First-principles data

| formula | symmetry | functional | formation energy [eV/atom] |
|---|---|---|---|
| Ni7Er3B2 | P63/mmc, No. 194 | GGA-PBE | -0.54 |
| LaScPb | I4/mmm | r²SCAN | -0.66 |
| ScLuO3 | R-3c | GGA-PBE | -3.40 |
| pyrite-type rhodium diselenide | - | PBE+D3(BJ) | -0.43 |